1. hexagonal Ni6Ge2P (P-62m, no. 189), biaxially strained by +2% in the (0001) plane: SevenNet-l3i5 (machine-learned potential) elastic strain energy 1.755 meV per atom, mean biaxial stress (tension positive) 1.103 GPa
2. orthorhombic Ti2VWSi8 (C222, no. 21), biaxially strained by -2% in the (001) plane: DFT-r2SCAN mean atomic volume 13.0 Å³/atom